TiZn₂Si [P4/mmm, No. 123], +2% biaxial strain parallel to (001), zero out-of-plane strain | HSEsol | lowest zone-centre optic mode frequency (negative when imaginary): 153.4 1/cm